With DFT (r2SCAN), we obtain for the CdTe(001)–La3In interface an interfacial energy σ of -2.03 J/m^2. Calculations on the CdS(000-1)–Nb3Os interface with DFT (r2SCAN) yield an interfacial energy σ of 0.17 J/m^2. Calculations on PtGe on Si(110) with DFT (r2SCAN) yield an interfacial energy σ of 0.14 J/m^2. With DFT (r2SCAN), we obtain for ScSi on Si(001), with segregated Mg an interfacial energy σ of 0.99 J/m^2. With DFT (r2SCAN), we obtain for the AlGaN2(0001)–LaRu2 interface an interfacial energy σ of 0.59 J/m^2. Calculations on the InGaP2(110)–VGe2 interface with DFT (r2SCAN) yield an interfacial energy σ of 0.92 J/m^2. Calculations on the InP(110)–Ba interface with DFT (r2SCAN) yield an interfacial energy σ of -2.27 J/m^2. With DFT (r2SCAN), we obtain for the Si(100)–IrSi interface, with interfacial Zr an interfacial energy σ of 0.88 J/m^2. With DFT (r2SCAN), we obtain for the Si(110)–VSi2 interface, with interfacial Sc an interfacial energy σ of 1.06 J/m^2. With DFT (r2SCAN), we obtain for the ZnO(0001)–BeAu interface an interfacial energy σ of -3.22 J/m^2. Calculations on the GaN(10-10)–YPd3 interface with DFT (r2SCAN) yield an interfacial energy σ of 1.03 J/m^2. With DFT (r2SCAN), we obtain for the Si(110)–CaSi interface, with interfacial Ge an interfacial energy σ of 0.52 J/m^2.